r²SCAN gives an O atom (bonded to 3 Ga; 3.61 Å from the defect) at interstitial H (charge -1; as a hydroxyl; nearest metals In at 2.6 Å, In at 2.6 Å, Ga at 2.7 Å, Ga at 2.8 Å and In at 2.8 Å) in amorphous InGaZnO₄ with a low mass density of 5.24 g cm⁻³ (remark: not checked against measurements; a learned potential made the glass; metals trap two of the electrons, and in HSE06 such forms are almost never as stable as charge +1; without the cell's charged background, about 0.2 eV higher per unit of positive charge; with the core hole its sign may differ) an initial-state O 1s binding-energy shift (relative to its element's mean in the defect-free film) of 0.07 eV and an initial-state O 1s binding-energy shift (relative to the same atom without the defect) of -0.56 eV.